Calculated properties

We ran DFT (PBEsol) on lithium antimonide (Fm-3m) (biaxially strained by +2.4% in the (111) plane) and found that its directional harmonic mean hole mass ⟨1/mh*⟩⁻¹ is 0.281 mₑ, its strain energy Es is 5.583 meV/atom and its mean biaxial stress (tension positive) is 2.182 GPa.
When cubic strontium titanium oxide (under 3 GPa pressure) is calculated with TASK (remark: doubtful), the directional harmonic mean hole mass ⟨1/mh*⟩⁻¹ is 1.171 mₑ.
We ran DFT (PBEsol) on Mg2CdZnS4 (Pm) (biaxially strained by +1.5% in the (010) plane) and found that its directional harmonic mean hole mass ⟨1/mh*⟩⁻¹ is 0.445 mₑ, its strain energy Es is 2.986 meV/atom and its mean biaxial stress (tension positive) is 1.544 GPa.
We ran DFT (PBE) on pyrochlore yttrium hafnate (ε = +1% along [110], all other strain components zero) (remark: doubtful: the differences between the cells may be largely numerical noise or rounding) and found that its directional harmonic mean hole mass ⟨1/mh*⟩⁻¹ is 0.774 mₑ.
We ran WC on Mg4GeSiO8 (P3m1) (+1.6% strain applied along the [0001] axis) and found that its directional harmonic mean hole mass ⟨1/mh*⟩⁻¹ is 3.997 mₑ.
When ZnMgSeTe (P3m1) is calculated with DFT (PBE), the directional harmonic mean hole mass ⟨1/mh*⟩⁻¹ is 0.341 mₑ.
When LiCoOSe (R3m) is calculated with DFT-LDA, the directional harmonic mean hole mass ⟨1/mh*⟩⁻¹ is 3.319 mₑ.
We ran DFT (PBE) on In6P5As (R3) and found that its directional harmonic mean hole mass ⟨1/mh*⟩⁻¹ is 0.086 mₑ.
We ran DFT (PBEsol) on ScCu2InO4 (P2/m) (-4.5% strain applied along the [100] axis) (remark: doubtful) and found that its directional harmonic mean hole mass ⟨1/mh*⟩⁻¹ is 1.071 mₑ.
When Sn2Pt2S7Se (Cm) (+3% strain applied along the [100] axis) is calculated with r2SCAN+D3(BJ), the directional harmonic mean hole mass ⟨1/mh*⟩⁻¹ is 1.117 mₑ, the strain energy Es is 1.001 meV/atom and the applied uniaxial stress (σ > 0 for tension) is 0.535 GPa.
We ran DFT (PBE) on titanium orthosilicate (Imm2) (under 7.5 GPa pressure) (remark: doubtful) and found that its directional harmonic mean hole mass ⟨1/mh*⟩⁻¹ is 1.800 mₑ.
When Lu2ScAlO6 (P4/mmm) is calculated with DFT (PBE) (remark: doubtful), the directional harmonic mean hole mass ⟨1/mh*⟩⁻¹ is 0.888 mₑ.
When ordered InSe0.75S0.25 (Pm) is calculated with PBEsol+D3(BJ) (remark: doubtful: the gap is so narrow that the bands may be inverted), the directional harmonic mean hole mass ⟨1/mh*⟩⁻¹ is 0.100 mₑ.
We ran GFN1-xTB (tight binding) on ordered W0.25Mo0.75S2 (Pmm2) (biaxially strained by +2.4% in the (010) plane) (remark: doubtful: it relaxed to a cell whose proportions differ from the given one's by over 8%) and found that its directional harmonic mean hole mass ⟨1/mh*⟩⁻¹ is 0.864 mₑ, its strain energy Es is 12.10 meV/atom and its mean biaxial stress (tension positive) is 4.422 GPa.
When ScGdO3 (P3m1) is calculated with DFT (PBEsol), the directional harmonic mean hole mass ⟨1/mh*⟩⁻¹ is 0.975 mₑ and the largest on-site spin moment is 6.766 μB.
When calcium orthogermanate (Pbam) is calculated with r2SCAN meta-GGA, the directional harmonic mean hole mass ⟨1/mh*⟩⁻¹ is 1.960 mₑ.
When TiPtS4 (P2/m) is calculated with LDA (VWN), the directional harmonic mean hole mass ⟨1/mh*⟩⁻¹ is 0.469 mₑ.
When thallium tellurite (C2/m) is calculated with DFT (PBEsol), the directional harmonic mean hole mass ⟨1/mh*⟩⁻¹ is 0.993 mₑ.
When Al5PAs4 (R3m) is calculated with r2SCAN meta-GGA, the directional harmonic mean hole mass ⟨1/mh*⟩⁻¹ is 0.307 mₑ.
When Cd2Zn6S6TeSe (Pm) (biaxially strained by +3% in the (100) plane) is calculated with DFT (PBEsol), the directional harmonic mean hole mass ⟨1/mh*⟩⁻¹ is 0.300 mₑ, the strain energy Es is 13.47 meV/atom and the mean biaxial stress (tension positive) is 3.338 GPa.
When LuGa2AlS6 (R3) (biaxially strained by +1.5% in the (0001) plane) is calculated with rev-vdW-DF2, the directional harmonic mean hole mass ⟨1/mh*⟩⁻¹ is 0.813 mₑ.
We ran revPBE on Cd4Pb2S5Te (P3m1) and found that its directional harmonic mean hole mass ⟨1/mh*⟩⁻¹ is 1.266 mₑ.
We ran LAK on Bi2VSbO8 (I-4) and found that its directional harmonic mean hole mass ⟨1/mh*⟩⁻¹ is 1.330 mₑ.
When YSc2InN4 (R-3m) (-2.4% uniaxial strain along [0001]) is calculated with r2SCAN meta-GGA, the directional harmonic mean hole mass ⟨1/mh*⟩⁻¹ is 0.592 mₑ.